DFT results

Crystal  Symmetry  Functional  Calculated energy gap [eV]
Sn3SiO8  P2  r2SCAN  2.47
FeCo2NiPd4  Pm, #6  vdW-DF-cx  0.00